ordered W₀.₇₅Mo₀.₂₅O₃ in No. 99; DFT-LDA (remark: doubtful: the gap is so narrow that the bands may be crossed or inverted); calculated lowest direct band-gap energy E_dir: 0.140 eV
BAl₃C₃ in No. 194; DFT (PBEsol); N(E) within ~0.4 eV of EF: 0.059 states/eV per atom
LiZnN in No. 216; DFT (PBEsol); K0: 126 GPa
WSeTe in No. 164; HSE06@PBE; calculated bandgap: 1.0 eV
ordered Ba₀.₅Sr₀.₅HfO₃ in No. 123; DFT-LDA (remark: doubtful); cell volume per atom: 14 Å³/atom
Co2Ni2TiGe in P3m1, at 5 GPa; DFT (PBE); N(E) within ~0.2 eV of EF: 0.714 states/eV per atom
BiSb₇Te₁₂ in No. 160, (0001) plane strained biaxially by +2%; PBE+D3; calculated bandgap: 0.0 eV
CaAl2S4 in Fd-3m; DFT (PBEsol); harmonic average of the effective mass of holes over crystal directions: 1.757 m₀; arithmetic mean of the Voigt and Reuss shear moduli: 14.90 GPa; VRH-averaged elastic modulus E: 41.94 GPa; second-order elastic constant C11: 81.51 GPa; second-order elastic constant C12: 72.92 GPa